r2SCAN ΔSCF on r2SCAN+rVV10 geometries run on bare Ta(110), surface Ta atom (bonded to 10 Ta, and to Si of the adsorbate; level with the adsorbate-free surface's top heavy atom) beside reacted SiMe3Cl (split into C3H9Si (on Ta) and Cl (on Ta)), coverage 0.81 per nm² (remark: its lab check passed, but had no case like this; other products may be lower) finished: BE(Ta 4f7/2) relative to the Fermi edge with single-line experimental calibration = 21.87 eV, ΔBE(Ta 4f7/2) vs. the substrate peak = 0.30 eV, initial-state contribution to the Ta 4f7/2 core-level shift relative to the substrate peak = 0.37 eV, final-state (screening) contribution to the Ta 4f7/2 binding energy shift from the substrate line = -0.07 eV
r2SCAN ΔSCF on r2SCAN+rVV10 geometries run on distorted, bare (100) slab of cubic TaN, surface Ta atom (bonded to 5 N, and to Cl of the adsorbate; 0.6 Å below the adsorbate-free surface's top heavy atom; one of 4 alike) beside reacted SnCl4 (split into Cl2Sn (on Ta) and 2 × Cl (on Ta)), surface coverage 0.65 nm⁻² (remark: its lab check passed, but had no case like this; the thin slab distorts; the surface is metastable, as it has a lower form; the slab is probably too thin, so it may be 0.4 eV off; its calibration, in a metal, may not carry over; other products may be lower) finished: BE(Ta 4f7/2) relative to the Fermi edge with single-line experimental calibration = 24.06 eV